DFT results

Ti5NbC2As2 [No. 38] was studied in r2SCAN, where its average nearest-neighbor distance around Ti (CN = 2) equals 2.151 angstrom.